DFT results

compound  space group  system  method  remark  result
γ-SrRh2As2  -  (001)-oriented surface, half a plane of Sr termination above As  r²SCAN  -  half the trace of the surface stress tensor (tensile positive) 0.7 N/m
SrSc2O4 (strontium scandate)  Pnma, No. 62  zirconium-on-scandium substitution, 4c site (0.08, 0.25, 0.89)  r2SCAN with HSE06 band edges  further charges may be stable  unpaired electron count at charge +1 0.00; unpaired electron count at charge 0 1